crystal, space group, theory, remark, result
T′-La2CuO4, -, r²SCAN, -, density of states N(E) averaged over approximately E_F ± 0.2 eV 0.108 states/eV per atom
CaInF6, "Fm-3m, no. 225", WC, doubtful: it includes the strain energy of another functional's geometry, ΔE_f -2.62 eV/atom